Computed values

We ran r²SCAN+rVV10 on (Be, Si) co-doped layered hexagonal AlN with 4.17% Be and 4.17% Si on the cation sites, layers held flat (stress-free, one quasi-random Al44Be2Si2N48 cell) and found that its average effective coordination number of N is 4.6 and its mean bond length around N is 1.929 Å.